Simulation summary

- CsAcSSe in R3m, rhombohedral, neutral hydrogen in an interstitial position (H_i), 28-atom cell: DFT-PBEsol (remark: doubtful) net spin magnetisation per cell 1 μB
- Ca6ZrSe8 in Fm-3m, cubic, neutral native calcium interstitial (Ca_i), 30-atom cell: PBEsol+SOC (remark: doubtful: the moment doesn't fit the electron count, so bands are partly filled on this k-mesh) net spin magnetisation per cell 0.691 μB, largest on-site spin moment 0.318 μB, maximum on-site orbital magnetic moment (absolute value) 0.011 μB
- CsYIn2Br6 in R3, rhombohedral, neutral native indium interstitial (In_i), 30-atom cell: DFT-r2SCAN net spin magnetisation per cell 1 μB, largest on-site spin moment 0.244 μB
- AuIn2 in Fm-3m, Ru substituting for In, 12.5% Ru: DFT-r2SCAN (remark: doubtful) net spin magnetisation per cell 1.979 μB
- Sc3GaN4 in C2/m, monoclinic, neutral missing gallium atom (v_Ga), 32-atom cell: DFT-r2SCAN (remark: doubtful: the moment doesn't fit the electron count, so bands are partly filled on this k-mesh) net spin magnetisation per cell 1.419 μB, largest on-site spin moment 0.203 μB
- NaBaIrH6 in F-43m, cubic, manganese at the iridium position (Mn_Ir), 1 in 4: vdW-DF-C09 net spin magnetisation per cell 2 μB, largest on-site spin moment 1.892 μB
- NaAlSe2 in C2/m, monoclinic, neutral missing aluminum atom (v_Al), 32-atom cell: DFT (LDA) net spin magnetisation per cell 1 μB, largest on-site spin moment 0.199 μB
- 8H-SiC, palladium at the silicon position (Pd_Si) (site 1 of 4), 12.5% Pd: WC (remark: doubtful) net spin magnetisation per cell 0.272 μB, largest on-site spin moment 0.088 μB
- Cs3PoSe in P-6, hexagonal, arsenic at the polonium position (As_Po) (site 2 of 2), 1 in 6: r2SCAN+D3(BJ) net spin magnetisation per cell 1 μB, largest on-site spin moment 0.769 μB
- Na4CoO4 in P-1, triclinic, chlorine at the oxygen position (Cl_O) (site 4 of 4), 1 in 16: DFT-PBEsol (remark: not the ground state) net spin magnetisation per cell 19 μB, largest on-site spin moment 2.909 μB
- NiZnGeO4 in Cmcm, orthorhombic, fluorine at the oxygen position (F_O) (2-fold site), 1 in 16: DFT-r2SCAN (remark: not the ground state; doubtful: the moment doesn't fit the electron count, so bands are partly filled on this k-mesh) net spin magnetisation per cell 7.468 μB, largest on-site spin moment 1.673 μB
- Ca3Gd4O9 in R3, rhombohedral, bismuth at the calcium position (Bi_Ca) (site 3 of 3), 1 in 6: MS1 (remark: doubtful: the run may have ended in a false, metastable or unconverged electronic or spin state) net spin magnetisation per cell 41 μB
- HgZn6S5Se2 in Cm, N substituting for S (site 1 of 5), 1 in 15: DFT-r2SCAN (remark: doubtful) net spin magnetisation per cell 0.234 μB, largest on-site spin moment 0.054 μB
- InGa3P2As2 in Amm2, orthorhombic, tin at the arsenic position (Sn_As), 1 in 8: DFT-PBEsol (remark: doubtful) net spin magnetisation per cell 0.152 μB, largest on-site spin moment 0.020 μB
- Cu2CdGeTe4 in I-42m, Re substituting for Cd, 1 in 4: DFT-r2SCAN net spin magnetisation per cell 1.086 μB
- Nb2AsP in P1, triclinic, neutral phosphorus antisite on the niobium site (P_Nb) (site 1 of 4), 24-atom cell: DFT-PBEsol (remark: doubtful) net spin magnetisation per cell 0.276 μB, largest on-site spin moment 0.043 μB
- Ag2Cr3TaS8 in P2/m, monoclinic, neutral hydrogen in an interstitial position (H_i), 28-atom cell: BLYP (remark: not the ground state) net spin magnetisation per cell 19 μB, largest on-site spin moment 2.821 μB
- CaO, germanium at the oxygen position (Ge_O), 12.5% Ge: DFT-PBEsol net spin magnetisation per cell 2 μB, largest on-site spin moment 0.794 μB
- HfSnO4 in I-4m2, tetragonal, scandium at the hafnium position (Sc_Hf), 1 in 5: GAM net spin magnetisation per cell 1 μB, largest on-site spin moment 0.093 μB
- MgCdZn4S6 in R3, Ga substituting for Cd, 1 in 4: DFT-PBEsol (remark: doubtful: the moment doesn't fit the electron count, so bands are partly filled on this k-mesh) net spin magnetisation per cell 0.750 μB, largest on-site spin moment 0.184 μB
- Ti4Pt4GeSi3 in R3m, rhombohedral, neutral missing titanium atom (v_Ti) (site 1 of 4), 36-atom cell: BEEF-vdW (remark: doubtful) net spin magnetisation per cell 0.291 μB, largest on-site spin moment 0.030 μB
- Pb6Sn2S7Se in Pmmm, Cu substituting for Sn, 1 in 4: N12 (remark: doubtful) net spin magnetisation per cell 0.332 μB, largest on-site spin moment 0.081 μB
- CaIrO3-type MgGeO3, tantalum at the magnesium position (Ta_Mg), 1 in 6: LAK (remark: doubtful) net spin magnetisation per cell 0.000 μB, largest on-site spin moment 0.000 μB
- β-Y2Si2O7 in C2/m, monoclinic, molybdenum at the silicon position (Mo_Si), 1 in 6: DFT-PBEsol net spin magnetisation per cell 2 μB, largest on-site spin moment 1.003 μB